Computed values

CH6CaN2O10Re2 (P-1, triclinic) by r²SCAN+rVV10 → elastic stiffness C24 3.1 GPa, elastic stiffness C25 0.9 GPa, elastic stiffness C26 1.8 GPa, elastic stiffness C34 17.7 GPa, elastic stiffness C35 6.6 GPa, elastic stiffness C36 1.4 GPa
Ag2Ca3 (P4/mbm, tetragonal) by r2SCAN → elastic stiffness C11 51.4 GPa, elastic stiffness C12 24.6 GPa, elastic stiffness C13 29.0 GPa, elastic stiffness C33 42.0 GPa, elastic stiffness C44 18.2 GPa, elastic stiffness C66 14.5 GPa
Ga3Rh4Y (R-3m, rhombohedral) by r2SCAN → elastic stiffness C11 264 GPa, elastic stiffness C12 142 GPa, elastic stiffness C13 125 GPa, elastic stiffness C33 163 GPa, elastic stiffness C44 62.1 GPa, elastic stiffness C14 -3.9 GPa
GaInMgSe4 (I-4, tetragonal) by r²SCAN+rVV10 → elastic stiffness C11 52.1 GPa, elastic stiffness C12 30.4 GPa, elastic stiffness C13 29.6 GPa, elastic stiffness C33 53.1 GPa, elastic stiffness C44 27.9 GPa, elastic stiffness C66 29.2 GPa